## amorphous TiO2 with 4.1 OH per nm², reaction [C6H5N]H* + Ru(EtCp)2 → [C6H5N]Ru(EtCp)* + EtCpH (Ru(EtCp)2 = bis(ethylcyclopentadienyl)ruthenium) at a full inhibitor layer of aniline (bound by aniline + OH* → C6H6N* + H2O; 2.7 per nm²), less one molecule per cell,, 1.46 nm² cell, gas at 10 Pa
transition-state theory on HSE06-D3(BJ)//r2SCAN+rVV10 results
remark: not checked against measurements; an unconfirmed saddle; one patch of a glass that a learned potential made; the separated products may be too high; with estimated vibrations
log10 of the net turnover frequency in s⁻¹ at 150 °C, neglecting competing reactions: -16.4
log10 of the net turnover frequency in s⁻¹ at 250 °C, neglecting competing reactions: -13.2
log10 of the net turnover frequency in s⁻¹ at 350 °C, neglecting competing reactions: -11.1

## the aqueous cleavage of the Ge-H bond of Ge(SiH3)2F-H (a cluster model of SiGe) by OH⁻, 3 further explicit waters, etchant at 1 mol/L, associative path
ωB97M-V/SMD//B3LYP-D4 results
remark: this method missed its lab check; ωB97M-V's barriers for Ge and SiGe are far above those from measured etch rates
gas-phase electronic energy component of the Gibbs free energy of activation at 25 °C: 102.3 kJ/mol
solvation contribution to the Gibbs free energy of activation (implicit solvent, 25 °C): 12.2 kJ/mol
ΔZPVE term in ΔG‡ (25 °C): -13.6 kJ/mol
finite-temperature enthalpy correction to the Gibbs free energy barrier (without ZPVE) at 25 °C: -2.8 kJ/mol
activation entropy term −TΔS‡ at 25 °C: 5.6 kJ/mol

## alpha-Ga2O3, In on the Ga site
HSE results
remark: this charge state isn't settled
r_min(In–O), charge state q = +2: 1.97 angstrom
off-center distance of the In dopant, charge state +2: 0.28 angstrom
r_min(In–O), charge state q = +1: 2.05 angstrom
off-center distance of the In dopant, charge state +1: 0.09 angstrom
r_min(In–O), charge state q = 0: 2.05 angstrom
off-center distance of the In dopant, charge state 0: 0.08 angstrom

## a-MoO3 with 4.1 OH/nm² (Mo native oxide model), reaction O-H* + MoO2Br2 → O-MoO2Br* + HBr, 1.46 nm² supercell, gas pressure 10 Pa
transition-state theory on rev-vdW-DF2//r2SCAN+rVV10 results
remark: this method missed its lab check on sticking probabilities; an upper limit; from a constrained structure, not a true saddle; one patch of a glass that a learned potential made; with estimated vibrations
log10 of the net turnover frequency in s⁻¹ at 150 °C, neglecting competing reactions: -3.8
log10 of the net turnover frequency in s⁻¹ at 250 °C, neglecting competing reactions: -3.3
log10 of the net turnover frequency in s⁻¹ at 350 °C, neglecting competing reactions: -2.9
log10 of the net turnover frequency in s⁻¹ at 450 °C, neglecting competing reactions: -2.6

## nitrogen incorporated in place of oxygen in an amorphous oxide of In, Ga and Zn in the atomic ratio 2:1:3
r²SCAN results
remark: a learned potential made the glass; not checked against measurements, and a related check on crystals missed; a single hole may be bound too weakly
site-to-site standard deviation of the +1/0 thermodynamic transition level: 0.36 eV
site-to-site standard deviation of the 0/-1 thermodynamic transition level: 0.38 eV
width (standard deviation) of the distribution over sites of VBM-referenced (+1/0) transition levels: 0.35 eV
width (standard deviation) of the distribution over sites of VBM-referenced (0/-1) transition levels: 0.37 eV

## Pca2₁ HfO2 with La on 12.5% and W on 6.25% of the cation sites, zero external stress, one special quasi-random Hf26La4W2O64 cell, domain-wall-free switching with interchange of the spacer and polar layers
HSE06 on r2SCAN+rVV10 geometries results
remark: another path to the same state is lower
calculated VBM–CBM gap (at the transition state): 4.04 eV

## C2H2 adsorbed on Co(0001)
optB88-vdW//rev-vdW-DF2 results
remark: the same calculation in rev-vdW-DF2 missed its lab check on binding energies
Gibbs free energy change on adsorption (harmonic) at 200 °C and 10 Pa: -1.53 eV
Gibbs free energy change on adsorption (harmonic) at 300 °C and 10 Pa: -1.28 eV
Gibbs free energy change on adsorption (harmonic) at 400 °C and 10 Pa: -1.02 eV

## a single Au adatom on Si(100)-(2×1), with one Cl on each dimer atom
HSE06//r2SCAN+rVV10 results
remark: the same calculation in r2SCAN+rVV10 missed its lab check on barriers; it lies within the top layers, so is no ordinary adatom
hopping barrier along the easiest diffusion direction: 0.080 eV

## bixbyite In2O3 (Ia-3, #206), Cr on the In site, minimum-energy configuration at every charge state
DD-r2SCAN results
remark: the supercell may bias an open shell's anisotropy; not checked against measurements
min eig(Pij), elastic dipole tensor, q = +2, EF − E_VBM = 0 (positive for expansion): -9.2 eV
intermediate principal double-force moment of the defect (elastic dipole, positive = expansive), charge +2, Fermi level at the top of the valence band: -8.4 eV
maximum principal elastic dipole, charge +2, EF − E_VBM = 0 (positive for expansion): -6.3 eV

## monoclinic HfO2 (P21/c), Sn on Hf's site
HSE results
remark: this charge state isn't settled
r_min(Sn–O), charge state q = +2: 2.02 angstrom
off-center distance of the Sn dopant, charge state +2: 0.22 angstrom
r_min(Sn–O), charge state q = 0: 2.03 angstrom
off-center distance of the Sn dopant, charge state 0: 0.05 angstrom
r_min(Sn–O), charge state q = -2: 2.13 angstrom
off-center distance of the Sn dopant, charge state -2: 0.13 angstrom

## NH3/In0.5Ga0.5As(110), clean surface, molecular adsorption, coverage 0.69 nm⁻²
HSE06-D3//r2SCAN+rVV10 results
remark: the same calculation in r2SCAN+rVV10 missed its lab check; the alloy is an ordered stand-in
binding energy to the surface (negative if bound): -1.30 eV

## short-circuited metal-ferroelectric-metal capacitor of P4mm BaTiO3(001) with SrO-terminated SrRuO3(001) as the metal, 9 cation planes thick, ending in TiO2, cubic perovskite SrRuO3 strained to fit the film, abrupt single-domain model, polarity named as it started
TASK on r2SCAN+rVV10 geometries results
remark: the same calculation in HSE06 missed its lab check; the film is so thin that its interfaces distort its middle; the film lost most of its polarization as it relaxed
n-type Schottky barrier with polarisation pointing away from the interface: 0.95 eV
φBn at the interface where P points from the film into the electrode: 0.86 eV
EF − EV at the interface that the polarisation points away from: 1.62 eV
p-type Schottky barrier with polarisation pointing towards the interface: 1.71 eV